Compound; Space group; Case; Theory; Remark; Heat of formation [eV per atom]
Y₈Fe; P6̄2m; -; hybrid DFT (HSE06); doubtful: it includes the strain energy of another functional's geometry; 0.11
Zn₄Pd₆SnPb; C2/m; -; hybrid DFT (HSE06); -; -0.60
Hf₂Nb₂C₃; C2/m; -; DFT (PBEsol); -; -0.84
Cu₂AlGaO₄; R3̄m; -; GAM; -; -1.38
Nb₂MoAl₇Co; Cm; -; DFT (r2SCAN); -; -0.29
ZrPt₂S₂Se₄; Cm; -; rev-vdW-DF2; -; -0.74
ZrCu4Mg; F-43m; -; r²SCAN-L; -; -0.15
Al₅Sb₄As; R3̄m; -; rVV10; doubtful: it includes the strain energy of another functional's geometry; 0.05
Ge2Si7C3; Cm; -; optB88-vdW; doubtful: it includes the strain energy of another functional's geometry; 0.27
Li₃ZnSc₈Ni₄; I4/mmm; -; DFT (PBEsol); -; -0.24
CuSbF₆; R3̄; -; SevenNet-l3i5 (machine-learned potential); doubtful: it includes the strain energy of another functional's geometry; -2.05
Na₂TlPO₄; I4̄2m; -; optPBE-vdW; -; -2.11
TiGeO4; Cm; -; DFT (r2SCAN); -; -2.53
K₂HgSiTe₄; P4₂/mcm; P4̄2m chemical order, 0% hetero-pairs; SevenNet-0 (machine-learned potential); -; -0.51
C32H34N2O2Se2; P-1; -; DFT (PBEsol); doubtful: it includes the strain energy of another functional's geometry; -0.12
TiOI₂; R3m; -; MS0; doubtful: it includes the strain energy of another functional's geometry; -1.37
Ba₄Sn₂As₅; P2/m; -; AM05; doubtful: it includes the strain energy of another functional's geometry; -0.77
Ca₄NiSe₆; R3̄c; -; DFT (PBEsol); -; -1.41
KAuCdSe₂; P2/c; -; AM05; doubtful: it includes the strain energy of another functional's geometry; -0.63
Sc₂GeSe₄; Fd3̄m; -; SevenNet-0 (machine-learned potential); -; -1.24
Li₃ClI₂; Imm2; -; DFT (LDA); doubtful: it includes the strain energy of another functional's geometry; -1.64
Sc₂IrAgAl₄; Amm2; -; SevenNet-0 (machine-learned potential); -; -0.63
ZrMnGaC; P-6m2; -; DFT (r2SCAN); doubtful; -0.39
Ca₂IrPtO₆; P3̄m1; -; MS-PBEl; doubtful: it includes the strain energy of another functional's geometry; -1.28
NiCu2; Cmcm; -; AM05; -; 0.02
BiAlO₃; Pcca; -; DFT (LDA); doubtful: it includes the strain energy of another functional's geometry; -2.38
ScNbO₄; P4̄m2; -; RPA@r²SCAN; -; -3.15
KInBr₃; R3; -; r²SCAN+D3(BJ); doubtful: it includes the strain energy of another functional's geometry; -1.51
InAl₃N₃Sb; P3m1; -; RPA@r²SCAN; -; -1.02
Ba₂HfSe₄; P2₁/m; -; DFT (PBEsol); -; -1.71
MgNiO₂; Pmmm; -; DFT (PBEsol); -; -1.79
YbSb₂O₄I; P4/mmm; -; DFT (PBEsol); -; -1.86